Simulation summary

## a-InGaZnO4 (low density, 5.53 g/cc), O atom (bonded to 3 In; to 4 In without the defect; 2.52 Å from the defect) at an O vacancy holding two H (charge 0; as two H on metals; the missing O was bonded to 3 In and 1 Ga; nearest metals Ga at 1.9 Å, In at 2.3 Å, In at 2.4 Å, In at 2.8 Å and In at 3.6 Å)
LAK on r2SCAN geometries results
remark: such values missed their lab check; a learned potential made the glass; includes a lasting rearrangement of the glass
quadrupole coupling C_Q of ¹⁷O: -3.88 MHz